DFT results

GeCl2F (No. 139) by PBEsol => volume 23.9 Å³ per atom
K2ScInO4 (No. 187), under biaxial strain of +1% in the (0001) plane by r2SCAN => volume 14.4 Å³ per atom
In4Al2N3As3 (P3m1), at 6 GPa by r2SCAN+D4 => density of states within about 0.4 eV of the Fermi level 0.100 states/eV per atom
Hg3Mg5S7Se (No. 156) by PET-MAD-S 1.6 (machine-learned potential) => formation energy -1.10 eV per atom
Sc3YN2 (No. 194), pressurized to 8 GPa by MVS => computed band gap 0.00 eV
HfZr3S8 (No. 115) by PBE0@PBE => computed band gap 2.58 eV
Gd2BiO2 (No. 139) by HSE06 => density of states within about 0.2 eV of the Fermi level 0.104 states/eV per atom, spin polarisation near the Fermi level -1.60 %, largest spin moment on one atom 6.926 μB
PtPd (No. 59) by r2SCAN => transverse speed of sound in a polycrystal 1.786 km/s, elastic Debye temperature 243.3 K
Hf4BN3 (Pm-3m) by revTPSS => formation energy -1.63 eV per atom
CoAl (P213) by EAM (force field) => volume 11.0 Å³ per atom
YGeNO2 (No. 24) by PBEsol => lowest optical phonon at the zone centre (negative if imaginary) -45.73 cm⁻¹
Rb2K2Pb2SnSi (No. 38) by PBEsol => density of states within about 0.2 eV of the Fermi level 0.731 states/eV per atom